* Pt4Pd4Ga (I4/mmm): DFT-HSE06 formation energy -0.31 eV per atom
* MgMoN₂ (P6₃/mmc): DFT-r2SCAN theoretical smallest direct gap 1.771 eV
* Lu₄NO₃ (Pm-3m), at the lattice parameters of Sc₄NO₃: DFT-r2SCAN density of states within about 0.2 eV of the Fermi level 0.231 states/eV per atom, shear modulus (Hill average) 163.8 GPa, Young's modulus (Hill average) 422.4 GPa, elastic constant C11 758.9 GPa, elastic constant C12 121.8 GPa, elastic constant C44 101.4 GPa
* Zr3Co4Si4 (Immm), -1.6% biaxial strain in the (001) plane: DFT-r2SCAN lattice constant a 3.712 Å, lattice constant b 6.323 Å, lattice constant c 12.78 Å, density 6.883 g/cm³, mean distance to the nearest neighbour 2.420 Å, shortest distance from Si to its first shell of neighbours 2.302 Å
* Ge2Se5 (C2/m): DFT-PBEsol theoretical band gap 0.28 eV
* ScAg₂AsS₄ (P2/m): DFT-r2SCAN formation energy -0.74 eV per atom
* MnTiF₆ (Fm-3m): PET-OMat-S (machine-learned potential) longitudinal speed of sound in a polycrystal 5.597 km/s, transverse speed of sound in a polycrystal 2.082 km/s, elastic Debye temperature 278.1 K
* ZnSbSe2I (C2/m): SevenNet-0 (machine-learned potential) (remark: doubtful: it relaxed to a cell whose proportions differ from the given one's by over 8%) formation energy -0.43 eV per atom
* BaCa2GaO4F (I4/mcm), -1% biaxial strain in the (001) plane: PET-OMat-S (machine-learned potential) energy relative to the unstrained cell 1.743 meV/atom, mean in-plane stress, positive in tension -2.011 GPa
* VNbO4 (P-4m2): MGGAC magnetic moment 0.33 μB per atom
* TaMo₆ (Fmmm): DFT-r2SCAN formation energy -0.04 eV per atom
* TaRu5Al4 (P4/mmm): LAK (remark: doubtful: it includes the strain energy of another functional's geometry) formation energy -0.76 eV per atom
* RbBrF₆ (R-3m): DFT (LDA) shear modulus (Hill average) 13.28 GPa, Young's modulus (Hill average) 35.29 GPa, elastic constant C11 60.98 GPa, elastic constant C12 27.31 GPa, elastic constant C13 20.69 GPa
* ordered Mg₀.₈Hg₀.₂S (R-3m): DFT-r2SCAN electron effective mass 0.42 electron masses
* Pd₂MnGa (Fm-3m): DFT-PBEsol magnetic moment 1.01 μB per atom
* Ag₃TiF₇ (Cm): DFT-PBEsol lattice constant a 8.708 Å, lattice constant b 7.142 Å, lattice constant c 6.010 Å, density 5.311 g/cm³, mean distance to the nearest neighbour 1.987 Å, β of the conventional cell 122.4 °